compound & symmetry & case & measured & functional & formation energy [eV/atom] \\
\hline
triclinic Pt$_{3}$Hf$_{3}$Re$_{8}$Se$_{12}$S$_{16}$ & P$\bar{1}$, no. 2 & - & - & vdW-DF-cx & -0.71 \\
rhombohedral bismuth indate & R3c, no. 161 & - & - & DFT-HSE06 & -1.33 \\
orthorhombic Sr$_{5}$Sb$_{2}$O$_{2}$ & Ima2, no. 46 & - & - & r2SCAN+rVV10 & -2.04 \\
CdGa2SiN4 & Pmn21 & - & - & r2SCAN+rVV10 & -0.73 \\
Cs6Cu2Si2Te7Se & Pm & - & - & DFT-r2SCAN & -0.83 \\
orthorhombic B$_{4}$AsP$_{3}$ & Pmn2$_{1}$, no. 31 & - & - & DFT-HSE06 & -0.38 \\
tetragonal Co$_{3}$PtAl$_{4}$ & P4/mmm, no. 123 & - & - & DFT-r2SCAN & -0.66 \\
ScSiTe & P-3m1 & - & - & r2SCAN+D4 & -0.77 \\
tetragonal Ru$_{4}$ZnSi$_{3}$ & P4/mmm, no. 123 & - & - & DFT-r2SCAN & -0.54 \\
rhombohedral Ge$_{2}$TeSe & R$\bar{3}$m, no. 166 & - & - & DFT-r2SCAN & -0.06 \\
MgBeSi2As4 & I-42m & - & - & DFT-r2SCAN & -0.28 \\
kyanite (Al$_{2}$SiO$_{5}$) & - & - & formation enthalpy -2594 kJ/mol (kyanite, 298 K) & DFT-r2SCAN & -3.21 \\
orthorhombic silicon monosulfide & Cmc2$_{1}$, no. 36 & - & - & r2SCAN+rVV10 & -0.49 \\
hexagonal Ta$_{3}$WN$_{4}$ & P$\bar{6}$m2, no. 187 & - & - & DFT-r2SCAN & -1.05 \\
trigonal Al$_{7}$Sb$_{9}$ & P3m1, no. 156 & spin-paired calculation & - & r2SCAN+rVV10 & -0.17 \\
tetragonal La$_{4}$Sn$_{2}$O & I4/mmm, no. 139 & - & - & DFT-r2SCAN & -1.49 \\